Crystal  Space group  Case  Method  Result
B5N4Sb  Imm2  -  N12  D(E) averaged from about 0.2 eV below to about 0.2 eV above EF 0.173 states/eV per atom
Pd5ZnP  P4/mmm  -  DFT-HSE06  D(E) averaged from about 0.2 eV below to about 0.2 eV above EF 0.240 states/eV per atom
SnIn2AgAu2  P-4m2  -1.5% biaxial strain in the (001) plane  DFT-r2SCAN  D(E) averaged from about 0.2 eV below to about 0.2 eV above EF 0.334 states/eV per atom; mean in-plane stress (negative in compression) -0.598 GPa
InAgLaMg  F-43m  -  DFT (LDA)  D(E) averaged from about 0.2 eV below to about 0.2 eV above EF 0.431 states/eV per atom; average band velocity magnitude at EF 6.404 10⁵ m/s; GH 20.55 GPa; E_Hill 55.89 GPa; single-crystal elastic constant C11 87.18 GPa; single-crystal elastic constant C12 56.12 GPa
LaNi  Cmcm  -  vdW-DF-cx  D(E) averaged from about 0.2 eV below to about 0.2 eV above EF 0.827 states/eV per atom; average band velocity magnitude at EF 4.084 10⁵ m/s
vanadium monoboride (VB)  Pnma  on the lattice of MnB  DFT-r2SCAN  D(E) averaged from about 0.2 eV below to about 0.2 eV above EF 0.219 states/eV per atom
AlInZr2C  P4/mmm  -  DFT-r2SCAN  D(E) averaged from about 0.2 eV below to about 0.2 eV above EF 0.603 states/eV per atom; polarization-averaged intraband plasma energy 4.753 eV; intraband plasma frequency ωp (E ∥ ab) 4.726 eV; c-axis unscreened plasma energy 4.804 eV; direction-averaged ρλ 11.62 10⁻¹⁶ Ω m²; product of resistivity and electron mean free path in the ab plane 12.43 10⁻¹⁶ Ω m²
La2Pd2Sn  Immm  -  DFT-PBEsol  D(E) averaged from about 0.2 eV below to about 0.2 eV above EF 0.398 states/eV per atom; GH 29.06 GPa; E_Hill 78.41 GPa; polarization-averaged intraband plasma energy 2.610 eV; direction-averaged ρλ 32.96 10⁻¹⁶ Ω m²; Poisson's ratio νH in the Hill approximation 0.349
InSn2Au  P4/mmm  -  DFT-r2SCAN  D(E) averaged from about 0.2 eV below to about 0.2 eV above EF 0.380 states/eV per atom; average band velocity magnitude at EF 12.19 10⁵ m/s
Al3Ge  Pm-3m  -  DFT-r2SCAN  D(E) averaged from about 0.2 eV below to about 0.2 eV above EF 0.417 states/eV per atom; polarization-averaged intraband plasma energy 12.44 eV; direction-averaged ρλ 5.125 10⁻¹⁶ Ω m²
Ga4Sr3  Immm  -  WC  D(E) averaged from about 0.2 eV below to about 0.2 eV above EF 0.671 states/eV per atom
MgSn2Bi2  Cmc21  -  DFT-PBEsol  D(E) averaged from about 0.2 eV below to about 0.2 eV above EF 0.404 states/eV per atom
niobium disulfide (NbS2)  R-3m  -  r2SCAN+rVV10  D(E) averaged from about 0.2 eV below to about 0.2 eV above EF 0.616 states/eV per atom; average band velocity magnitude at EF 4.378 10⁵ m/s
SrGaB2O6  R-3  -  DFT-HSE06  D(E) averaged from about 0.2 eV below to about 0.2 eV above EF 0.562 states/eV per atom
YCaC4  Cmmm  -  optB88-vdW  D(E) averaged from about 0.2 eV below to about 0.2 eV above EF 0.155 states/eV per atom
RhMnTe  F-43m  -  DFT-PBEsol  D(E) averaged from about 0.2 eV below to about 0.2 eV above EF 0.423 states/eV per atom; average band velocity magnitude at EF 4.881 10⁵ m/s; spin polarization around the Fermi energy 93.77 %; GH 27.50 GPa; E_Hill 76.99 GPa; single-crystal elastic constant C11 155.9 GPa
PdCu  R-3m  -  vdW-DF-cx  D(E) averaged from about 0.2 eV below to about 0.2 eV above EF 0.473 states/eV per atom; average band velocity magnitude at EF 6.286 10⁵ m/s
Nb2Pb  I4/mmm  -  DFT-PBEsol  D(E) averaged from about 0.2 eV below to about 0.2 eV above EF 0.470 states/eV per atom; average band velocity magnitude at EF 4.508 10⁵ m/s; GH 78.29 GPa; E_Hill 200.6 GPa; single-crystal elastic constant C11 239.2 GPa; single-crystal elastic constant C12 121.7 GPa
SnPt2Rh  P4/mmm  -1.2% uniaxial strain along [110]  DFT-PBEsol  D(E) averaged from about 0.2 eV below to about 0.2 eV above EF 0.634 states/eV per atom; average band velocity magnitude at EF 3.075 10⁵ m/s; elastic strain energy 2.219 meV per atom; applied uniaxial stress (σ > 0 for tension) -3.845 GPa
AgInSn  P63mc  -  DFT-HSE06  D(E) averaged from about 0.2 eV below to about 0.2 eV above EF 0.412 states/eV per atom
Ni8MoCr  P4/m  -  DFT-PBEsol  D(E) averaged from about 0.2 eV below to about 0.2 eV above EF 1.170 states/eV per atom
AlGaHf4N2  P-6m2  on the lattice of Ti4GaAlN2  r2SCAN+SOC  D(E) averaged from about 0.2 eV below to about 0.2 eV above EF 0.279 states/eV per atom
IrIn6  P4/mmm  +3% biaxial strain in the (110) plane, other dimensions held  DFT (LDA)  D(E) averaged from about 0.2 eV below to about 0.2 eV above EF 0.505 states/eV per atom
Mo2ZrHfSi2  I4mm  -  DFT-HSE06  D(E) averaged from about 0.2 eV below to about 0.2 eV above EF 0.394 states/eV per atom